Computed values

According to r²SCAN+rVV10, 2H-TaS2 (remark: the magnetic order is undecided) has a max. atomic moment of 0.30 μB and an absolute value of the spin polarization at E_F of 52 %.